First-principles data

| Compound | Space group | Case | Theory | Result |
|---|---|---|---|---|
| Mg2Sc3TiC2Sn2 | Fmmm, No. 69 | - | SevenNet-0 (machine-learned potential) | bulk modulus 110 GPa |
| PdTl2Br6 | Fm-3m, No. 225 | - | HSE | V/N 31.6 A^3/atom |
| Ba3SrGa4Si4 | P-6m2 | -1.5% uniaxial strain along [0001] | r²SCAN | V/N 25.8 A^3/atom |
| K2GaCoO4 | Pm, No. 6 | on the lattice of K2AuCoO4 | GGA-PBEsol | total magnetic moment per atom 0.00 μB/atom |